[RPBE] interstitial H at the Σ9 (221)[1-10] symmetric tilt grain boundary in fluorite CoSi2, 0.79 solute atoms per nm² (remark: not checked against measurements): segregation energy from the same sort of site in bulk CoSi2 (negative if bound) (most stable site) = -0.63 eV